Formula; Space group; Case; Method; Remark; Result
ScCuZrSe₄ (scandium copper zirconium selenide); #74; titanium-on-scandium substitution (Ti_Sc), 1 in every 4 substituted; r2SCAN+D3(BJ)-ATM; doubtful: the moment doesn't fit the electron count, so bands are partly filled on this k-mesh; "net spin moment of the cell 0.889 μB; largest spin moment on one atom 0.613 μB"
Li2MnSnSe4; I-4; Sb substituting for Mn, 1 in 4; BEEF-vdW; doubtful: the moment doesn't fit the electron count, so bands are partly filled on this k-mesh; "net spin moment of the cell 4.366 μB; largest spin moment on one atom 4.248 μB"
SiBiSe₃; #148; indium-on-silicon substitution (In_Si), 1 in every 6 substituted; r2SCAN+D3(BJ); doubtful; "net spin moment of the cell 0.125 μB; largest spin moment on one atom 0.015 μB"
Ba2VN3; Cmce; Ge substituting for N (site 2 of 3), 1 in 12; r2SCAN; -; "net spin moment of the cell 1 μB; largest spin moment on one atom 0.263 μB"
Ti2PtAl3; P63/mmc; neutral Al-on-Pt antisite, 36-atom cell; r2SCAN; doubtful; net spin moment of the cell 12.18 μB
wurtzite-derived Mg₂PN₃; -; selenium-on-phosphorus substitution (Se_P), 1 in every 6 substituted; rev-vdW-DF2+U; -; "net spin moment of the cell 0.999 μB; largest spin moment on one atom 0.306 μB"
Y₆UO₁₂ (yttrium uranium oxide); #148; neutral interstitial yttrium (Yᵢ), calculated in a cell of 38 atoms; GAM; -; "net spin moment of the cell 3 μB; largest spin moment on one atom 1.775 μB"
In₄Ga₃AlAs₈ (indium gallium aluminum arsenide); #6; neutral vacancy on the indium sublattice (V_In) (site 3 of 4), calculated in a cell of 32 atoms; r2SCAN+D3(BJ)-ATM; -; "net spin moment of the cell 0.926 μB; largest spin moment on one atom 0.304 μB"